Simulation summary

| Crystal | Case | Method | Binding energy Eb ((N_O-N_O)^4+ formed from N_O^2+ + N_O^2+, energy released on pairing) [eV] | Binding energy Eb ((N_O-N_O)^3+ formed from N_O^1+ + N_O^2+, energy released on pairing) [eV] | Binding energy Eb ((N_O-N_O)^2+ formed from N_O^0 + N_O^2+, energy released on pairing) [eV] | Binding energy Eb ((N_O-N_O)^1+ formed from N_O^1- + N_O^2+, energy released on pairing) [eV] | Binding energy Eb ((N_O-N_O)^2- formed from N_O^1- + N_O^1-, energy released on pairing) [eV] |
|---|---|---|---|---|---|---|---|
| monoclinic hafnium(IV) oxide | N atom occupying an O lattice site paired with a N atom occupying an O lattice site | PBE0 | 3.24 | 3.73 | 3.38 | 2.46 | -0.24 |